Simulation summary

| Compound | Space group | Method | Result |
|---|---|---|---|
| CsTlHfF6 | P312 | HSE06 | calculated minimum direct band gap 6.42 eV; calculated band gap in the presence of spin-orbit coupling 6.03 eV; calculated lowest direct energy gap with spin–orbit effects 6.18 eV |
| LaAg2Sn | P63/mmc | r²SCAN | formation energy -0.43 eV per atom |
| palladium(II) hexafluoroantimonate | P-1 | r²SCAN+rVV10 | elastic stiffness C24 6.1 GPa; elastic stiffness C25 -0.3 GPa; elastic stiffness C26 2.0 GPa; elastic stiffness C34 3.9 GPa; elastic stiffness C35 -3.1 GPa; elastic stiffness C36 -3.1 GPa |
| CuNiZn2 | Cmmm | r²SCAN | product of resistivity and electron mean free path along the least favourable axis 11.2 ×10⁻¹⁶ Ω m² |
| IrNiSn2 | Pmma | r²SCAN | Ni 3d PDOS per atom integrated over occupied states 8.9; centroid of the occupied Ni 3d PDOS (EF = 0) -1.90 eV; Ir 5d PDOS per atom integrated over occupied states 8.2; centroid of the occupied Ir 5d PDOS (EF = 0) -2.65 eV; Sn 5s PDOS per atom integrated over occupied states 1.5; centroid of the occupied Sn 5s PDOS (EF = 0) -7.60 eV |
| As2La6PSe3 | C2/m | r²SCAN+rVV10 | shear modulus 42.2 GPa; E 106 GPa; Poisson ratio 0.26; crystal density 6.08 g/cm³; bulk modulus of elasticity 74.4 GPa; universal anisotropy index A^U 1.5 |
| Al3NiSc | Pnma | r²SCAN | shear modulus 62.1 GPa; E 156 GPa; Poisson ratio 0.26; crystal density 3.80 g/cm³; bulk modulus of elasticity 108 GPa; universal anisotropy index A^U 0.39 |
| CaGeSc | P4/nmm | r²SCAN | Sc 3d PDOS per atom integrated over occupied states 1.9; centroid of the occupied Sc 3d PDOS (EF = 0) -1.55 eV; Ge 4s PDOS per atom integrated over occupied states 1.6; centroid of the occupied Ge 4s PDOS (EF = 0) -8.30 eV; Ge 4p PDOS per atom integrated over occupied states 4.0; centroid of the occupied Ge 4p PDOS (EF = 0) -2.01 eV |
| F8Ga2KRb | I-4 | HSE06 | calculated minimum direct band gap 8.20 eV; calculated band gap in the presence of spin-orbit coupling 8.19 eV |
| La2Ni3ZnAs4 | P-4m2 | r²SCAN | color coordinate L* 75; color coordinate a* -1; CIELAB b* 2; C* value in CIELAB color space 3 |
| holmium chromate | I4_122 | r²SCAN+U | density-of-states mass of conduction electrons 6.0 m_e; conduction-band effective DOS at room temperature 3.7e+20 cm^-3; separation between the lowest conduction band and the next one of the same spin 0.24 eV; absolute energy difference between the majority- and minority-spin conduction band edges 0.65 eV; hole effective mass 5.2 m_e; hole DOS effective mass 7.8 m_e |
| MgSc7 | I4mm | r²SCAN | plasma energy ħω_p 1.72 eV; Fermi-surface rms average of vF 1.74 ×10⁵ m/s; λ × ρ0 31.7 ×10⁻¹⁶ Ω m²; plasma frequency along the direction where it is lowest 1.55 eV; max. plasma freq. 1.80 eV; product of resistivity and electron mean free path along the most favourable axis 29.2 ×10⁻¹⁶ Ω m² |
| CuTe2Y | P3m1 | r²SCAN+rVV10 | elastic stiffness C11 100 GPa; elastic stiffness C12 39.1 GPa; elastic stiffness C13 35.0 GPa; elastic stiffness C33 96.4 GPa; elastic stiffness C44 23.6 GPa; elastic stiffness C14 8.4 GPa |
| Pd3SiSr | P4/nmm | r²SCAN | product of resistivity and electron mean free path along the least favourable axis 26.3 ×10⁻¹⁶ Ω m² |
| AlRuW | Cmcm | r²SCAN | W 5d contribution to N(EF) in states per eV per W atom 0.42; Ru 4d contribution to N(EF) in states per eV per Ru atom 0.41; Al 3p contribution to N(EF) in states per eV per Al atom 0.13 |
| Ge3TiY | P6_3/mmc | r²SCAN | average atomic basin volume of yttrium from Bader analysis 16.1 Å3; average atomic basin volume of titanium from Bader analysis 10.9 Å3; average atomic basin volume of germanium from Bader analysis 23.1 Å3 |
| La3NiPt8 | Cm | r²SCAN | Pt 5d PDOS per atom integrated over occupied states 8.9; centroid of the occupied Pt 5d PDOS (EF = 0) -3.41 eV |
| In2LiPd | Fm-3m | r²SCAN | plasma energy ħω_p 7.12 eV; Fermi-surface rms average of vF 11.7 ×10⁵ m/s; λ × ρ0 12.1 ×10⁻¹⁶ Ω m² |
| CoGa2Ni | Cmcm | r²SCAN | nearest-neighbour Co–Ga distance 2.49 Å; nearest-neighbour Ni–Ga distance 2.49 Å |
| C2H8Ag2ClN5O3S2 | P-1 | r²SCAN+rVV10 | nearest-neighbour N–H distance 1.01 Å; nearest-neighbour O–N distance 1.25 Å; nearest-neighbour C–N distance 1.32 Å; nearest-neighbour C–S distance 1.73 Å; nearest-neighbour Ag–S distance 2.42 Å; nearest-neighbour H–Cl distance 2.47 Å |
| FrHgF5 | Imma | r²SCAN | average volume per atom 21.4 Å³ per atom |
| O4TaTi | Cmm2 | HSE06 | calculated minimum direct band gap 1.79 eV; calculated band gap in the presence of spin-orbit coupling 1.75 eV |
| InSn2Bi | I-42d | r²SCAN+rVV10 | formation energy 0.08 eV per atom |
| Li2PaPd5 | I4/mmm | r²SCAN | plasma energy ħω_p 2.64 eV; Fermi-surface rms average of vF 2.98 ×10⁵ m/s; λ × ρ0 23.0 ×10⁻¹⁶ Ω m²; plasma frequency along the direction where it is lowest 2.13 eV; max. plasma freq. 2.86 eV; product of resistivity and electron mean free path along the most favourable axis 19.3 ×10⁻¹⁶ Ω m² |
| Br4F2Tl2U | C2/m | r²SCAN+U | hole effective mass along [010] 4.1 m_e; hole effective mass at 31° from [101] 12 m_e; hole effective mass at 8° from [10−1] 20 m_e |
| AgIn2Zn | Amm2 | r²SCAN | density of states at the Fermi energy 0.30 per eV per atom |
| CaRh2Zn4 | P4_2/mnm | r²SCAN | Ca 3d contribution to N(EF) in states per eV per Ca atom 0.25; Rh 4d contribution to N(EF) in states per eV per Rh atom 0.42; Zn 3d contribution to N(EF) in states per eV per Zn atom 0.012 |
| C20H12CuN2O4 | C2/c | r²SCAN+rVV10 | compression modulus 24 GPa |
| Ti2MnCoPt2Ga2 | P-4m2 | r²SCAN + SOC | magnetocrystalline anisotropy coefficient -0.95 MJ/m³; magnetic anisotropy energy (MAE) -0.34 meV per magnetic atom; net spin magnetization 0.12 T |
| Ag2Sn2Sr3 | Pbcm | r²SCAN | N(EF) including spin-orbit coupling 0.05 per eV per atom |
| Co2CsO18P6 | C2/m | r²SCAN+U | plasma energy ħω_p 0.55 eV; Fermi-surface rms average of vF 0.91 ×10⁵ m/s; λ × ρ0 149 ×10⁻¹⁶ Ω m²; plasma frequency along the direction where it is lowest 0.03 eV; max. plasma freq. 0.96 eV; product of resistivity and electron mean free path along the most favourable axis 49.9 ×10⁻¹⁶ Ω m² |
| Al3AuPt2Zr3 | P-62m | r²SCAN | elastic stiffness C11 233 GPa; elastic stiffness C12 99.3 GPa; elastic stiffness C13 134 GPa; elastic stiffness C33 214 GPa; elastic stiffness C44 88.5 GPa |